First-principles data

CHGNet 0.3.0+D3(BJ) (machine-learned potential) predicts that Ga3Al2As3Sb2 (I-4m2) (at 1.5 GPa) (remark: without LO-TO splitting) has a highest zone-center phonon of 293 cm-1.

GGA-PBE gives LaCu$_{2}$ intermetallic (P6/mmm, no. 191) (at 1 GPa) a calculated band gap of 0.0 eV.